DFT results

fluorinated rutile GeO2(110), with 5.6 terminal F and 5.6 bridging F per nm², recoil ejection of GeF from the surface, kick along the outward normal to the group GeF as a whole with ligands that it shared with its neighbours, which has 4 Ge-O, 1 Ge-F and 1 F-Ge bonds to the surface and whose Ge lies 1.96 Å below the highest atom, 1.07 nm² cell at 0 K, one trajectory after a recoil of 18.0 eV, the departing fragment being the kicked atoms with any ligands that hung on them, less any that have broken away
functional: r2SCAN molecular dynamics
magnetic moment within the departing fragment's atomic spheres at 101.33 fs: 0.16 μ_B

SiCl2F(ads) → SiCl2(ads) + F(ads) on HfSi(210) (Si termination, b < c < a setting)
functional: harmonic transition-state theory on rev-vdW-DF2
remark: this method missed its lab check on barriers
log10 of the forward rate constant in s⁻¹ at 200 °C: 6.9
log10 of the forward rate constant in s⁻¹ at 300 °C: 8.0
log10 of the forward rate constant in s⁻¹ at 400 °C: 8.7
lg(k_rev/s⁻¹) at 300 °C, site-normalised, unit coverages: 7.4

the second intermediate in the aqueous cleavage of the Al-As bond of Al(OH)2(H2O)-AsH2 (a cluster model of AlAs) by HF, 3 further explicit waters, etchant at 1 mol/L, a path on which the metal first binds the new group; at this point: with the bond whole and a new group other than water on the metal
functional: ωB97M-V/SMD//B3LYP-D4
Wiberg bond index of the Al–As bond to the leaving group: 0.47
central Al atomic charge (IAO): 1.42 e
partial charge on the leaving arsenic from intrinsic atomic orbital analysis: 0.28 e
Wiberg bond index of the newly formed Al–F bond: 0.48

RuTi (space group #221), dissolved Pd, rich limits set by the pure elements or spontaneous vacancies, ignoring other compounds
functional: PBEsol on r2SCAN geometries
remark: the same calculation in r2SCAN missed its lab check; this route is in doubt
activation energy for Ru-vacancy-mediated diffusion at equilibrium under Ru-rich conditions, referenced to the most stable site: 6.72 eV
equilibrium activation energy for diffusion by the Ru vacancy mechanism, relative to its most stable site (Ti-rich limit): 5.12 eV